Simulation summary

At the r²SCAN level, NaSr3TaS6 [R-3c] shows a Sr quadrupolar coupling magnitude of 28.1 MHz, a highest NQR transition frequency for Sr of 4.66 MHz, an electric field gradient (EFG) V_zz at tantalum nuclei of -1.00 ×10²¹ V/m², a Ta quadrupolar asymmetry parameter η_Q of 0.00, a Ta quadrupolar coupling magnitude of 76.5 MHz and a highest NQR transition frequency for Ta of 16.4 MHz. According to r²SCAN+U+rVV10, MoRb2OBr5 [I4mm, No. 107] has a Mo quadrupolar coupling magnitude of 1.93 MHz, a highest NQR transition frequency for Mo of 0.580 MHz, an electric field gradient (EFG) V_zz at oxygen nuclei of -5.32 ×10²¹ V/m², an O quadrupolar asymmetry parameter η_Q of 0.00, an O quadrupolar coupling magnitude of 3.29 MHz and a highest NQR transition frequency for O of 0.988 MHz. At the r²SCAN+rVV10 level, C24H38Br2NiO2P2 [P-1, No. 2] shows a Br quadrupolar coupling magnitude of 301 MHz and a highest NQR transition frequency for Br of 152 MHz. According to r²SCAN+U, Sr2NiPuO6 [P21/c] has a Ni quadrupolar coupling magnitude of 0.941 MHz and a highest NQR transition frequency for Ni of 0.481 MHz. At the r²SCAN+rVV10 level, LaCs3Sb2Te6 [C2/m, No. 12] shows a Sb quadrupolar coupling magnitude of 24.5 MHz and a highest NQR transition frequency for Sb of 7.35 MHz. According to r²SCAN, Ru5CoNb2B2 [P4/mbm, No. 127] has a Co quadrupolar coupling magnitude of 18.8 MHz, a highest NQR transition frequency for Co of 4.03 MHz, an electric field gradient (EFG) V_zz at boron nuclei of 0.23 ×10²¹ V/m², a B quadrupolar asymmetry parameter η_Q of 0.51, a B quadrupolar coupling magnitude of 0.221 MHz and a highest NQR transition frequency for B of 0.115 MHz. According to r²SCAN, Ni2ThLa [P21/m, No. 11] has a Th quadrupolar coupling magnitude of 1225 MHz and a highest NQR transition frequency for Th of 366 MHz. At the r²SCAN level, VMgB4 [P6/mmm, No. 191] shows a V quadrupolar coupling magnitude of 2.16 MHz, a highest NQR transition frequency for V of 0.448 MHz, an electric field gradient (EFG) V_zz at boron nuclei of 0.83 ×10²¹ V/m², a B quadrupolar asymmetry parameter η_Q of 0.01, a B quadrupolar coupling magnitude of 0.814 MHz and a highest NQR transition frequency for B of 0.407 MHz. At the r²SCAN level, In2MgSc [P4/mmm, No. 123] shows a Mg quadrupolar coupling magnitude of 3.30 MHz, a highest NQR transition frequency for Mg of 0.989 MHz, an electric field gradient (EFG) V_zz at indium nuclei of 10.6 ×10²¹ V/m², an In quadrupolar asymmetry parameter η_Q of 0.92, an In quadrupolar coupling magnitude of 198 MHz and a highest NQR transition frequency for In of 30.6 MHz. At the r²SCAN level, Ca2Ir3ZnGa4 [P-4m2] shows a Zn quadrupolar coupling magnitude of 14.4 MHz and a highest NQR transition frequency for Zn of 4.32 MHz. At the r²SCAN level, Sn2Ga3PtCa3 [P-62m, No. 189] shows a Ga quadrupolar coupling magnitude of 25.2 MHz, a highest NQR transition frequency for Ga of 12.7 MHz, an electric field gradient (EFG) V_zz at tin nuclei of -27.8 ×10²¹ V/m² and a Sn quadrupolar asymmetry parameter η_Q of 0.00. At the r²SCAN level, VCu2KSe4 [Ama2, No. 40] shows a V quadrupolar coupling magnitude of 0.867 MHz and a highest NQR transition frequency for V of 0.184 MHz. At the r²SCAN+rVV10 level, Ag2GeSbSe4 [Pmn21, No. 31] shows a Sb quadrupolar coupling magnitude of 41.8 MHz and a highest NQR transition frequency for Sb of 11.2 MHz. According to r²SCAN+U, potassium cobalt formate [P6322, No. 182] has a Co quadrupolar coupling magnitude of 100 MHz, a highest NQR transition frequency for Co of 21.5 MHz, an electric field gradient (EFG) V_zz at hydrogen nuclei of 2.55 ×10²¹ V/m², a H quadrupolar asymmetry parameter η_Q of 0.03, a H quadrupolar coupling magnitude of 0.176 MHz and a highest NQR transition frequency for H of 0.133 MHz. According to r²SCAN, Ni4ZrHf2Ge4 [Immm, No. 71] has a Zr quadrupolar coupling magnitude of 6.30 MHz, a highest NQR transition frequency for Zr of 1.88 MHz, an electric field gradient (EFG) V_zz at nickel nuclei of 0.87 ×10²¹ V/m², a Ni quadrupolar asymmetry parameter η_Q of 0.43, a Ni quadrupolar coupling magnitude of 3.40 MHz and a highest NQR transition frequency for Ni of 1.75 MHz. According to r²SCAN, In2ZnTi5 [I4/mmm, No. 139] has an In quadrupolar coupling magnitude of 232 MHz and a highest NQR transition frequency for In of 38.6 MHz. At the r²SCAN+U level, Ba2NiMnClF7 [P21/m] shows a Mn quadrupolar coupling magnitude of 30.9 MHz, a highest NQR transition frequency for Mn of 9.25 MHz, an electric field gradient (EFG) V_zz at chlorine nuclei of 8.73 ×10²¹ V/m², a Cl quadrupolar asymmetry parameter η_Q of 0.19, a Cl quadrupolar coupling magnitude of 17.2 MHz and a highest NQR transition frequency for Cl of 8.67 MHz. According to r²SCAN, NbZr2HfN [P4/mmm, No. 123] has a Zr quadrupolar coupling magnitude of 47.5 MHz, a highest NQR transition frequency for Zr of 14.3 MHz, an electric field gradient (EFG) V_zz at niobium nuclei of 1.98 ×10²¹ V/m², a Nb quadrupolar asymmetry parameter η_Q of 0.00, a Nb quadrupolar coupling magnitude of 15.4 MHz and a highest NQR transition frequency for Nb of 2.56 MHz. At the r²SCAN level, Au6La2Ge3 [P-62m, No. 189] shows a Ge quadrupolar coupling magnitude of 6.38 MHz and a highest NQR transition frequency for Ge of 0.992 MHz. According to r²SCAN, Ni2NdAs2 [I4/mmm, No. 139] has an As quadrupolar coupling magnitude of 116 MHz and a highest NQR transition frequency for As of 58.0 MHz. According to r²SCAN, MnMg6Se8 [Fm-3m, No. 225] has a Mn quadrupolar coupling magnitude of 0.124 MHz and a highest NQR transition frequency for Mn of 0.037 MHz. At the r²SCAN level, Al2Rh3Zr [P4/mmm, No. 123] shows an Al quadrupolar coupling magnitude of 1.13 MHz and a highest NQR transition frequency for Al of 0.339 MHz. At the r²SCAN level, BiLaO3 [P21/m, No. 11] shows a Bi quadrupolar coupling magnitude of 507 MHz and a highest NQR transition frequency for Bi of 81.5 MHz. According to r²SCAN+rVV10, LaCaSr2S4 [P2/m, No. 10] has a La quadrupolar coupling magnitude of 7.42 MHz and a highest NQR transition frequency for La of 1.46 MHz. According to r²SCAN+rVV10, ScCsP2Se3S4 [C2, No. 5] has a Sc quadrupolar coupling magnitude of 5.98 MHz, a highest NQR transition frequency for Sc of 1.25 MHz, an electric field gradient (EFG) V_zz at phosphorus nuclei of 2.57 ×10²¹ V/m² and a P quadrupolar asymmetry parameter η_Q of 0.20. According to r²SCAN, Ir2NbTiLa [I-4m2, No. 119] has a Ti quadrupolar coupling magnitude of 28.1 MHz, a highest NQR transition frequency for Ti of 6.03 MHz, an electric field gradient (EFG) V_zz at niobium nuclei of 8.63 ×10²¹ V/m², a Nb quadrupolar asymmetry parameter η_Q of 0.00, a Nb quadrupolar coupling magnitude of 66.8 MHz and a highest NQR transition frequency for Nb of 11.1 MHz. At the r²SCAN level, Y6Cu2S [P21/c] shows a S quadrupolar coupling magnitude of 1.13 MHz and a highest NQR transition frequency for S of 0.632 MHz. At the r²SCAN level, Sc2IO6 [P42/mnm, No. 136] shows an I quadrupolar coupling magnitude of 63.1 MHz and a highest NQR transition frequency for I of 18.8 MHz. According to r²SCAN, CsZn4(BO3)(PO4)2 [P21/m] has a B quadrupolar coupling magnitude of 2.51 MHz, a highest NQR transition frequency for B of 1.26 MHz, an electric field gradient (EFG) V_zz at phosphorus nuclei of 2.37 ×10²¹ V/m² and a P quadrupolar asymmetry parameter η_Q of 0.22. At the r²SCAN level, IrCoCrMo [Pmmm, No. 47] shows a Cr quadrupolar coupling magnitude of 3.54 MHz, a highest NQR transition frequency for Cr of 1.79 MHz, an electric field gradient (EFG) V_zz at cobalt nuclei of -2.11 ×10²¹ V/m², a Co quadrupolar asymmetry parameter η_Q of 0.96, a Co quadrupolar coupling magnitude of 21.4 MHz and a highest NQR transition frequency for Co of 4.13 MHz. At the r²SCAN level, LaMn2Si2B [P4/mmm] shows a Mn quadrupolar coupling magnitude of 58.7 MHz, a highest NQR transition frequency for Mn of 17.5 MHz, an electric field gradient (EFG) V_zz at silicon nuclei of 3.07 ×10²¹ V/m², a Si quadrupolar asymmetry parameter η_Q of 0.00, an electric field gradient (EFG) V_zz at boron nuclei of 1.39 ×10²¹ V/m² and a B quadrupolar asymmetry parameter η_Q of 0.00. At the r²SCAN+U level, BaZnTiF7 [P21/c] shows a Zn quadrupolar coupling magnitude of 8.93 MHz, a highest NQR transition frequency for Zn of 2.61 MHz, an electric field gradient (EFG) V_zz at titanium nuclei of 6.24 ×10²¹ V/m², a Ti quadrupolar asymmetry parameter η_Q of 0.03, a Ti quadrupolar coupling magnitude of 37.3 MHz and a highest NQR transition frequency for Ti of 7.99 MHz.